When the band of the O-H stretch of weakly hydrogen-bonded OH bonded to Si (3 modes per cell) at the reacting site after the step O-SiMe3* + Al2Me6 → O-Al2Me5* + SiMe4 (earlier: SiMe3(NMe2) binds at O-H and loses NMe2 as HNMe2) on OH-terminated α-cristobalite SiO2(101) with 4.9 single Si-OH groups per nm² (in-plane cell area of 1.6 nm²) is calculated with PBEsol (remark: not checked against measurements; the product may have lower forms; rough, from few k-points), the I_IR per cell (in-plane, x + y) is 1700 km/mol.

We ran PBEsol on the band of the umbrella of CH3 bonded to C (mixed with the antisymmetric deformation of CH3 bonded to C; the higher in wavenumber of 2 such; one mode per cell) at the reacting site before the step Et* + H* → C2H6 (earlier: C2H6 dissociates at a bond to H) on Mo(110) with no preadsorbed species (in-plane cell area of 1.1 nm²) (remark: not checked against measurements) and found that its I_IR per cell (E ⊥ surface) is 2.8 km/mol.

We ran PBEsol on the band of the N-H stretch of weakly hydrogen-bonded NH2 bonded to Hf and Si (mixed with the antisymmetric N-H stretch of hydrogen-bonded NH2 bonded to Hf and Si; the higher in wavenumber of 2 such; one mode per cell) at the reacting site after the step N-H* + HfI4 → N-HfI3* + HI on β-phase Si3N4 (0001) surface with areal densities of 6.0 NH2/nm² and 6.0 NH/nm² (in-plane cell area of 1.5 nm²) (remark: not checked against measurements; the product may have lower forms; rough, from few k-points) and found that its I_IR per cell (in-plane, x + y) is 89 km/mol.

When the band of the O-H stretch of hydrogen-bonded OH bonded to two Al and Zn (the lower in wavenumber of 2 such; one mode per cell) at the reacting site after the step O-SiMe3* + ZnEt2 → O-ZnEt* + SiMe3Et (earlier: SiMe3(NMe2) binds at O-H and loses NMe2 as HNMe2) on surface-hydroxylated α-Al2O3(0001) with bridge-bonded OH at an areal density of 15.3 nm⁻² (in-plane cell area of 1.4 nm²) is calculated with r²SCAN+rVV10 (remark: not checked against measurements; the product may have lower forms), the I_IR per cell (E ⊥ surface) is 1.4 km/mol.

We ran rev-vdW-DF2 on the band of the antisymmetric Ge-H stretch of GeH3 bonded to Si (mixed with the antisymmetric Ge-H stretch of GeH3 bonded to Ge; 2 modes per cell) at the reacting site after the step Ge2H6(g) → GeH3* + GeH3* (at the two atoms of one dimer (bare Si and bare Ge)) on otherwise H-covered Si(001)-2×1 (2.4 nm² cell) (remark: not checked against measurements; the product may have lower forms) and found that its I_IR per cell (E ⊥ surface) is 0.8 km/mol.

When the band of the rock of CH3 bonded to Ir (2 modes per cell) at the reacting site before the step Me* → CH2* + H* (earlier: Me is adsorbed alone) on Ir(111) with no preadsorbed species (in-plane cell area of 1.0 nm²) is calculated with r²SCAN+rVV10 (remark: not checked against measurements), the I_IR per cell (E ⊥ surface) is 0.0 km/mol.

We ran r²SCAN+rVV10 on the band of the Mo-O stretch of O bonded to Mo (one mode per cell) at the reacting site after the step O-H* + MoO2Cl2 → O-MoO2Cl* + HCl on amorphous HfO2 with 6.7 OH per nm² (1.2 nm² cell) (remark: not checked against measurements; one small patch, and a learned potential made the glass; the product may have lower forms) and found that its I_IR per cell (E ⊥ surface) is 97 km/mol.

When the band of the O-H stretch of hydrogen-bonded OH bonded to Hf and two La (one mode per cell) at the reacting site before the step O-HfCl3* + H2O → O-HfCl2(OH)* + HCl (earlier: HfCl4 binds at O-H and loses Cl as HCl) on hydroxyl-terminated hexagonal La2O3(0001) with a surface OH density of 10.0 nm⁻² (in-plane cell area of 1.2 nm²) is calculated with PBEsol (remark: not checked against measurements; one of several forms of this termination), the I_IR per cell (E ⊥ surface) is 3.5 km/mol.

We ran r²SCAN+rVV10 on the band of the antisymmetric deformation of CH3 bonded to Pt (6 modes per cell) at the reacting site after the step Pt(MeCp)Me3 → C9H15Pt* + H* (Pt(MeCp)Me3 dissociates at a C-H bond of the ring's methyl) on Ru(0001) with no preadsorbed species (in-plane cell area of 1.0 nm²) (remark: not checked against measurements; the product may have lower forms) and found that its I_IR per cell (E ⊥ surface) is 6.9 km/mol.

When the band of the symmetric Hf-O stretch of O bonded to Hf and two Sn (mixed with the skeletal bend at Sn bonded to six O; one mode per cell) at the reacting site after the step HfCl4 → HfCl3* + Cl* on bare rutile SnO2(110) (1.3 nm² cell) is calculated with PBEsol (remark: not checked against measurements; the product may have lower forms; rough, from few k-points), the I_IR per cell (in-plane, x + y) is 56 km/mol.

When the band of the Zr-O stretch of OH bonded to In and Zr (one mode per cell) at the reacting site before the step O-ZrCl3* + H2O → O-ZrCl2(OH)* + HCl (earlier: ZrCl4 binds at O-H and loses Cl as HCl) on a-InGaZnO4 (6.9 OH/nm²) (in-plane cell area of 1.2 nm²) is calculated with PBEsol (remark: not checked against measurements; one small patch, and a learned potential made the glass; other bonds also changed, which the equation doesn't show; less sure, as it couples to atoms that were held), the I_IR per cell (E ⊥ surface) is 0.0 km/mol.